Simulation summary

CaPtGeSi2 [Fmm2] / TPSS / volume 18.5 Å³ per atom